Task: estimate the r2SCAN result for MgZnGe2O6 [R3] (6 GPa).
Answer: cell parameter a 4.919 angstrom, lattice parameter c 13.63 angstrom, volumetric mass density 5.773 g/cm^3, ⟨d_NN⟩ 1.882 angstrom and average nearest-neighbor distance at the 6-coordinate Ge site 1.895 angstrom

Q: What does PBE give for hexagonal perovskite RbNiCl3 (ε_biax = -1.5% in the (0001) plane) (remark: doubtful)?
A: The effective mass of electrons is 3.27 mₑ.

Task: estimate the HSE06@PBE result for Mo4SSeTe6 [P3m1] (remark: doubtful: the step to a band edge, which was taken from another method's bands, may not hold here).
Answer: calculated direct gap E_g,dir 0.552 eV

Q: What does PET-OMat-S (machine-learned potential) give for a sheet of MoS2 (both in-plane lattice constants changed by +1.2%)?
A: The E_strained − E_unstrained is 4.040 meV/atom and the mean in-plane 2D stress (positive = tensile) is 1.806 N/m.

Task: estimate the PET-OMat-S (machine-learned potential) result for Sn2Pb5Si [P3m1].
Answer: bulk modulus B_0 31 GPa

Task: estimate the MACE-MPA-0 (machine-learned potential) result for GeSiO4 [I-4] (-1% uniaxial strain along [100]).
Answer: E_strained − E_unstrained 0.289 meV/atom and uniaxial tensile stress (negative in compression) -0.560 GPa

Q: What does PBE+D3(BJ) give for HfSnP2I2 [Pm]?
A: The average volume per atom is 27.6 Å³ per atom.

Task: estimate the PBE result for Ba3ZrTi2O9 [Pmm2] ([010] axis strained by -2.4%, remaining dimensions unchanged).
Answer: calculated direct gap E_g,dir 2.590 eV

As measured, unstrained CdS (P63mc) has a static permittivity of 9.5 (298 K).
Q: What does PBE give for greenockite (CdS) (ε_biax = -0.75% in the (0001) plane) (remark: doubtful)?
A: The static dielectric constant is 10.0.

Q: What does MACE-MPA-0 (machine-learned potential) give for CsCl-type TaW?
A: The longitudinal wave velocity of the polycrystalline aggregate is 4.869 km s⁻¹, the isotropic aggregate V_S is 2.308 km s⁻¹ and the Θ_D (elastic) is 300.2 K.

Q: What does SevenNet-0 (machine-learned potential) give for Cs3PBr6 [Fm-3m]?
A: The formation energy is -1.25 eV/atom.

Q: What does PBE give for ordered Ga0.25Al0.75N [P-43m] (ε_biax = +1.6% in the (001) plane) (remark: doubtful: the result may have an error that comes from the set-up or the analysis)?
A: The effective mass of electrons is 0.35 mₑ.